Computed values

crystal & case & method & shortest bond length from Hf to F [Å] & longest bond length from Hf to F [Å] & bond length from Hf to hydroxide [Å] \\
\hline
aqueous [HfF5(OH)]²⁻ & octahedral, singlet & B3LYP-D4/C-PCM with no outer waters & 2.034 & 2.055 & 2.071 \\